First-principles data

At the r²SCAN+rVV10 level, Ac4Bi2N2S in C2/m shows an electrons per atom (filled shells, Bi 6s) of 1.6, a band centre from the Fermi level (filled shells, Bi 6s) of -10.43 eV, an electrons per atom (filled shells, Bi 6p) of 3.4, a band centre from the Fermi level (filled shells, Bi 6p) of -1.87 eV, an electrons per atom (filled shells, Ac 6d) of 1.6 and a band centre from the Fermi level (filled shells, Ac 6d) of -2.80 eV.
At the DFT-r2SCAN level, ZrTlCs₂OF₅ in I4mm shows an electrons per atom (filled shells, Cs 5p) of 5.9, a band centre from the valence band top (filled shells, Cs 5p) of -7.23 eV, an electrons per atom (filled shells, Tl 6s) of 1.8, a band centre from the valence band top (filled shells, Tl 6s) of -2.63 eV, an electrons per atom (filled shells, Tl 6p) of 0.5 and a band centre from the valence band top (filled shells, Tl 6p) of -3.81 eV.